crystal	system	theory	mean bond length from Cu to the ligand's sulfuryl O [Å]	average Cu–OH₂ bond length [Å]	number of solute–outer water hydrogen bonds with the solute as donor	no. of H-bonds accepted from outer H₂O
[Cu(CH3O3S)(H2O)5]+ (solvent: water)	octahedral, doublet, ligand bound by 1 sulfuryl O; ligand, in any protonation state: methanesulfonate	B3LYP-D4/C-PCM with 12 explicit outer waters	2.049	2.171	9	5